Computed values

Q: What does PBE give for AuB<sub>3</sub>O<sub>6</sub> (C2) (at the lattice parameters of LaB<sub>3</sub>O<sub>6</sub>)?
A: The lowest optical phonon at the zone centre (negative if imaginary) is 80.91 cm⁻¹.

Q: What does MACE-MPA-0 (machine-learned potential) give for spinel In<sub>2</sub>CdO<sub>4</sub>?
A: The lowest optical phonon at the zone centre (negative if imaginary) is 78.86 cm⁻¹.

Task: estimate the PET-OMAD-S (machine-learned potential) result for Pt<sub>4</sub>GeSi<sub>3</sub> (Cmc2<sub>1</sub>).
Answer: lowest optical phonon at the zone centre (negative if imaginary) 11.94 cm⁻¹

Task: estimate the PBE result for 2H-SiC (P6<sub>3</sub>mc) (+1.5% equibiaxial strain in (0001)).
Answer: lowest optical phonon at the zone centre (negative if imaginary) 257.4 cm⁻¹

Q: What does SevenNet-l3i5+D3(BJ) (machine-learned potential) give for In6SSe4Te (Cm)?
A: The lowest optical phonon at the zone centre (negative if imaginary) is 32.61 cm⁻¹.

Task: estimate the MACE-MPA-0 (machine-learned potential) result for Ge2CTe6 (C222).
Answer: lowest optical phonon at the zone centre (negative if imaginary) -31.07 cm⁻¹

Q: What does MACE-MPA-0 (machine-learned potential) give for Rh<sub>3</sub>Si<sub>2</sub> (P-3m1) (+2% equibiaxial strain in (0001))?
A: The lowest optical phonon at the zone centre (negative if imaginary) is 162.9 cm⁻¹.

Q: What does PET-OMat-S (machine-learned potential) give for NbTiSi4 (F222)?
A: The lowest optical phonon at the zone centre (negative if imaginary) is 192.2 cm⁻¹.

Task: estimate the PBEsol result for Th<sub>3</sub>Si<sub>2</sub> (P4/mbm).
Answer: lowest optical phonon at the zone centre (negative if imaginary) 64.38 cm⁻¹

Task: estimate the PBE+D3(BJ) result for Ga<sub>3</sub>InSe<sub>4</sub> (P3m1).
Answer: lowest optical phonon at the zone centre (negative if imaginary) 19.58 cm⁻¹

Q: What does PET-OMAD-S (machine-learned potential) give for RbW2O6 (Fm-3m)?
A: The lowest optical phonon at the zone centre (negative if imaginary) is 164.6 cm⁻¹.

Task: estimate the PBEsol result for AlGa<sub>2</sub>As<sub>3</sub> (Imm2) (uniaxial strain ∥ [010]: -0.8%).
Answer: lowest optical phonon at the zone centre (negative if imaginary) 73.65 cm⁻¹

Q: What does PBEsol give for HfSrO<sub>3</sub> (R3m) (5 GPa)?
A: The lowest optical phonon at the zone centre (negative if imaginary) is 11.99 cm⁻¹.

Q: What does PET-OMat-S (machine-learned potential) give for Hg<sub>3</sub>Sb (Pm-3m)?
A: The lowest optical phonon at the zone centre (negative if imaginary) is -26.71 cm⁻¹.

Q: What does PET-OMat-S (machine-learned potential) give for PbCdTe<sub>2</sub> (R3m)?
A: The lowest optical phonon at the zone centre (negative if imaginary) is 17.20 cm⁻¹.